DFT results

Calculations on a substitutional S impurity at the O site (site 2 of 2) in La3BiO6 [R-3, #148] (1 out of 24) with DD-r²SCANH yield a calculated widest gap near the Fermi level of 4.708 eV and a calculated gap between filled and empty levels of 4.708 eV.

Calculations on PdAgSn4 (101) [P4/mmm, #123] (3.8 Å thick) with r2SCAN meta-GGA yield a surface energy of 0.51 J/m2.

Calculations on the (100) surface of TaW4Mo4 [I4/mmm] (9.5 Å film) with r2SCAN meta-GGA yield a work function of 4.14 eV.

With MACE-MPA-0 (machine-learned potential), we obtain for TiTaFeCo [F-43m, #216] an energy of formation of -0.26 eV/atom.